Simulation summary

Q: What does DFT (r2SCAN) give for trigonal Sc₂In₂Hf₂N₃ (P3̄m1)?
A: The crystallographic density Dx is 8.73 g/cm^3, the energy relative to competing phases is 114 meV/atom, the atomisation energy per atom is 5.86 eV atom⁻¹ and the density of states at the Fermi level is 0.56 per eV per atom.

Q: What does r2SCAN+rVV10 give for trigonal GaAlS₃ (P3̄m1)?
A: The crystallographic density Dx is 3.21 g/cm^3, the energy relative to competing phases is 25 meV/atom and the atomisation energy per atom is 4.22 eV atom⁻¹.

Task: estimate the DFT (r2SCAN) result for tetragonal ZrCo₂Si₂ (I4/mmm).
Answer: crystallographic density Dx 6.63 g/cm^3, energy relative to competing phases -51 meV/atom, atomisation energy per atom 5.64 eV atom⁻¹ and density of states at the Fermi level 0.41 per eV per atom

Task: estimate the DFT (r2SCAN) result for ScAl7O12 (Pc).
Answer: crystallographic density Dx 3.99 g/cm^3, energy relative to competing phases 43 meV/atom and atomisation energy per atom 6.50 eV atom⁻¹